Simulation summary

Cl5N3RbRe in P-1; r2SCAN+rVV10; D_calc: 3.53 g/cm³; E_hull (compound itself excluded from the hull): 36 meV per atom; energy of cohesion: 3.93 eV per atom